First-principles data

the RPA on formation and cohesion (on r2SCAN's orbitals) run on scandium indium nitride Sc3InN2 (space group P6_3/mmc) finished: RPA cohesive energy = 5.51 eV atom⁻¹
r2SCAN run on lanthanum bismuth magnesium oxide LaBiMg4O8 (space group P222_1), non-spin-polarized finished: E_f = -2.48 eV atom⁻¹
HSE06+TS (on r2SCAN+rVV10's structures) run on LiTlHPO3 (space group C2), scheme: MBD-FI, parts: layers (remark: unreliable with an alkali metal) finished: HSE06 exfoliation energy E_exf with TS dispersion correction = 31.3 meV/Å^2
r2SCAN run on Cu3Au4Al (space group I4/mmm), (100) surface finished: specific surface energy = 1.19 J m-2
r2SCAN+U run on strontium silver copper oxide Sr15AgCu8O24 (space group C2) finished: E_f = -2.24 eV atom⁻¹
r2SCAN run on Cd8Al8BiSb7Te8 (space group P1), (321)-oriented surface finished: specific surface energy = 0.41 J m-2
the study of adsorption in HSE06+D4 (starting from r2SCAN's structures) run on sodium aluminum telluride NaAlTe2 (space group I4/mcm), (110)-oriented surface finished: adsorption energy of hydrogen from HSE06 with the D4 dispersion correction = 1.29 eV
r2SCAN run on LaAu2Ga2 (space group P4/nmm) finished: total magnetic moment per atom = 0.00 μB/atom